BF₇S(011) surface (Pnma)
functional: r²SCAN+rVV10
remark: perhaps lowered by a distortion
E_surf: 0.11 J/m^2

N₂SeTi₃ (P6₃/mmc)
functional: DFT-r2SCAN
calculated band gap Eg: 0.00 eV